1. SiF3CH3 adsorbed on the Mo(110) surface: r2SCAN+rVV10//rev-vdW-DF2 (remark: the same calculation in rev-vdW-DF2 missed its lab check on binding energies) ΔG_ads (harmonic approximation, 200 °C, 10 Pa) 0.67 eV, ΔG_ads (harmonic approximation, 300 °C, 10 Pa) 0.89 eV, ΔG_ads (harmonic approximation, 400 °C, 10 Pa) 1.11 eV